A (0 1 0)-oriented surface of La$_2$CoPtO$_6$ in P2$_1$/c (11.6 Å thick) was studied in DFT-PBEsol, where its mean nearest-neighbour (NN) spacing equals 2.034 Å, its film thickness t from the outermost nuclear positions equals 10.64 Å and its shortest interatomic contact equals 1.790 Å.
Within DFT-r2SCAN, a (1 0 0)-oriented surface of SrSnS$_2$F in P4/nmm (5.8 Å thick) is found to have a mean nearest-neighbour (NN) spacing of 2.431 Å, a film thickness t from the outermost nuclear positions of 4.491 Å and a shortest interatomic contact of 2.324 Å.
Within DFT-r2SCAN, the (101) surface of BaSr2In3 in P4/mmm (7.7 Å film) is found to have a mean nearest-neighbour (NN) spacing of 3.377 Å, a film thickness t from the outermost nuclear positions of 6.157 Å and a shortest interatomic contact of 3.085 Å.
Within DFT-PBEsol, a (010)-cut slab of Pd$_6$AuZn$_2$ (film thickness ca. 11 Å, Miller indices {001} in the underlying tetragonal lattice, Cu substitution at the outermost Pd positions) is found to have a mean nearest-neighbour (NN) spacing of 2.524 Å, a vertical height h between the lowest and highest atoms of 8.807 Å and a substituent–host NN distance in the slab of 2.478 Å.
The (001) surface of UAs in Fm-3m (11.4 Å film) was studied in DFT-PBEsol, where its mean nearest-neighbour (NN) spacing equals 2.805 Å, its film thickness t from the outermost nuclear positions equals 8.927 Å and its shortest interatomic contact equals 2.763 Å.
Within DFT-r2SCAN, a (10$\bar{1}$0)-oriented surface of CoAl$_6$Ge$_2$ in P$\bar{6}$2m (5.7 Å thick) is found to have a mean nearest-neighbour (NN) spacing of 2.497 Å, a film thickness t from the outermost nuclear positions of 4.309 Å and a shortest interatomic contact of 2.440 Å.
Within DFT-r2SCAN, a (1 1 0)-oriented surface of MgAuSb in F$\bar{4}$3m (6.8 Å thick) is found to have a mean nearest-neighbour (NN) spacing of 2.720 Å, a film thickness t from the outermost nuclear positions of 5.062 Å and a shortest interatomic contact of 2.614 Å.
The (110) surface of Sr3CaZn2 in P4/mmm (8.2 Å film) was studied in DFT-r2SCAN, where its mean nearest-neighbour (NN) spacing equals 3.387 Å, its film thickness t from the outermost nuclear positions equals 5.685 Å and its shortest interatomic contact equals 3.181 Å.
Within DFT-HSE06, the (010) surface of Sr2HgAsSb in Cmc21 (16.7 Å film) is found to have a mean nearest-neighbour (NN) spacing of 2.907 Å, a film thickness t from the outermost nuclear positions of 15.07 Å and a shortest interatomic contact of 2.678 Å.
Within DFT-r2SCAN, a (11$\bar{2}$0)-oriented surface of SrAu$_6$Ge in R$\bar{3}$m (10.3 Å thick) is found to have a mean nearest-neighbour (NN) spacing of 2.632 Å, a film thickness t from the outermost nuclear positions of 9.363 Å and a shortest interatomic contact of 2.478 Å.
Within DFT-r2SCAN, a (0 1 0)-oriented surface of Sc$_3$In$_2$Se$_6$ in C2/m (17.3 Å thick) is found to have a mean nearest-neighbour (NN) spacing of 2.704 Å, a film thickness t from the outermost nuclear positions of 16.11 Å and a shortest interatomic contact of 2.533 Å.
Within DFT-r2SCAN, a (1 0 0)-oriented surface of Mg$_5$Zn$_4$ in I4/mmm (17.5 Å thick) is found to have a mean nearest-neighbour (NN) spacing of 2.766 Å, a film thickness t from the outermost nuclear positions of 16.48 Å and a shortest interatomic contact of 2.581 Å.
Within DFT-PBEsol, a (101)-cut slab of Fe$_2$Co$_4$CGe$_2$ (around 12 Å thick, {111} surface in the parent cubic setting, substitutional Ir on the outermost Co sites) is found to have a mean nearest-neighbour (NN) spacing of 2.003 Å, a vertical height h between the lowest and highest atoms of 11.48 Å and a substituent–host NN distance in the slab of 2.043 Å.
A (1 1 0)-oriented surface of MgTi$_4$Rh$_5$ in P4/mmm (8.8 Å thick) was studied in DFT-r2SCAN, where its mean nearest-neighbour (NN) spacing equals 2.544 Å, its film thickness t from the outermost nuclear positions equals 7.066 Å and its shortest interatomic contact equals 2.396 Å.
A (11$\bar{2}$0)-oriented surface of Be$_2$Hf in P6/mmm (5.7 Å thick) was studied in DFT-r2SCAN, where its mean nearest-neighbour (NN) spacing equals 2.316 Å, its film thickness t from the outermost nuclear positions equals 3.709 Å and its shortest interatomic contact equals 2.155 Å.
A (0 0 1)-oriented surface of LaPdSn$_2$ in Cmcm (4.6 Å thick) was studied in DFT-r2SCAN, where its mean nearest-neighbour (NN) spacing equals 2.806 Å, its film thickness t from the outermost nuclear positions equals 2.585 Å and its shortest interatomic contact equals 2.681 Å.
Within DFT-r2SCAN, the (110) surface of Mg2Zn3Al2 in C2/m (11.1 Å film) is found to have a mean nearest-neighbour (NN) spacing of 2.661 Å, a film thickness t from the outermost nuclear positions of 10.44 Å and a shortest interatomic contact of 2.511 Å.
A (1 0 0)-oriented surface of InGa$_2$As$_2$Sb in I$\bar{4}$m2 (6.3 Å thick) was studied in DFT-r2SCAN, where its mean nearest-neighbour (NN) spacing equals 2.534 Å, its film thickness t from the outermost nuclear positions equals 4.827 Å and its shortest interatomic contact equals 2.444 Å.
Within DFT-PBEsol, a (0 1 0)-oriented surface of ordered In$_{0.5}$Al$_{0.5}$Sb in Cm (11.2 Å thick) is found to have a mean nearest-neighbour (NN) spacing of 2.834 Å, a film thickness t from the outermost nuclear positions of 9.399 Å and a shortest interatomic contact of 2.760 Å.
The (10-10) surface of BaIrO3 in P63mc (9.9 Å film) was studied in DFT-r2SCAN, where its mean nearest-neighbour (NN) spacing equals 2.163 Å, its film thickness t from the outermost nuclear positions equals 8.129 Å and its shortest interatomic contact equals 2.002 Å.
The (100) surface of Rb3AuI2 in I4/mmm (5.1 Å film) was studied in DFT-HSE06, where its mean nearest-neighbour (NN) spacing equals 3.486 Å, its film thickness t from the outermost nuclear positions equals 2.791 Å and its shortest interatomic contact equals 3.409 Å.
A (1 1 0)-oriented surface of W$_2$PtPd$_3$ in Pmm2 (9.0 Å thick) was studied in DFT-r2SCAN, where its mean nearest-neighbour (NN) spacing equals 2.637 Å, its film thickness t from the outermost nuclear positions equals 6.923 Å and its shortest interatomic contact equals 2.503 Å.
Within DFT-r2SCAN, a (0 1 0)-oriented surface of barium zincate in Pna2$_1$ (11.0 Å thick) is found to have a mean nearest-neighbour (NN) spacing of 2.064 Å, a film thickness t from the outermost nuclear positions of 9.596 Å and a shortest interatomic contact of 1.877 Å.
Within DFT-r2SCAN, the (001) surface of Hf2Pd2Au in Cmcm (9.7 Å film) is found to have a mean nearest-neighbour (NN) spacing of 2.709 Å, a film thickness t from the outermost nuclear positions of 7.279 Å and a shortest interatomic contact of 2.661 Å.